First-principles data

Q: What does HSE06 give for Pd on Hf's site in monoclinic HfO2 (P21/c) (net spin 0 μB at charge 0 and 1 μB at charge -1) (remark: such values missed their lab check)?
A: The FWHM at 0 K of the luminescence from electron capture by a centre of charge 0 is 0.60 eV.